DFT results

- I⁻ production by DEA to gas-phase VI₂ with VI as the neutral fragment: CCSD(T)//ωB97X-D3(BJ) (remark: not checked against measurements) thermochemical threshold energy at 0 K 0.48 eV
- the reaction SiH2I2* → SiHI2* + H* on Ni/Si-terminated NiSi(111) precovered with 2.6 Si per nm², 1.16 nm² cell: r2SCAN+rVV10//rev-vdW-DF2 (remark: the same calculation in rev-vdW-DF2 missed its lab check on clean surfaces' barriers; DFT didn't follow the whole path) activation barrier from the adsorbed reactant 0.39 eV, reverse activation barrier from the separately adsorbed products 1.27 eV, energy of the transition state relative to the gas-phase reactant -0.21 eV
- gas-phase bond cleavage in AsCl₂⁻ yielding AsCl + Cl⁻: ωB97M-V//ωB97X-D3(BJ) (remark: not checked against measurements; a ground state's spin is unsure) dissociation energy at 0 K 1.35 eV
- bixbyite In2O3 in Ia-3, Bi on In's site, on the In site with 6 O neighbours at a mean 2.19 Å, net spin 0 μB at charge +2 and 1 μB at charge +1, in a metastable form at charge +2: r2SCAN meta-GGA (remark: from an extrapolated curve; such values missed their lab check) relaxation energy (charge +1, from the geometry of charge +2) 0.72 eV, Huang Rhys factor (charge +1, from the geometry of charge +2) 14
- reaction Ru(hfac)2(CO)2* + H* → Ru(hfac)(CO)2* + Hhfac* on Ru(0001), Hhfac: hexafluoroacetylacetone (enol), hfac: hexafluoroacetylacetonate: r2SCAN+rVV10//rev-vdW-DF2 (remark: the same calculation in rev-vdW-DF2 missed its lab check; only an estimate, as no saddle converged) activation barrier from the separately adsorbed reactants 2.10 eV
- the reaction BH2I* → BH2* + I* on Mo(111): RPBE//rev-vdW-DF2 (remark: no saddle was found on the path; a reactant or product has no intact minimum) energy of the proposed path's top relative to the gas-phase reactant -0.12 eV
- gas-phase bond fission of CHFClBr yielding CHFBr + Cl: CCSD(T)//ωB97X-D3(BJ) (remark: not checked against measurements) bond dissociation energy at 0 K 3.42 eV
- 4H-silicon carbide, Hf replacing Si, 4H structure, k site of the Si sublattice, charge state 0, n_def = 1e20 cm⁻³, isotropic average: HSE06 (partly with r2SCAN force constants) + T-matrix and Boltzmann transport (remark: the same calculation in r2SCAN missed its lab check; from a small supercell, whose images affect the defect strongly) reduction of the lattice thermal conductivity at 300 K 71 %, added thermal resistivity at 300 K 5.1 m K/kW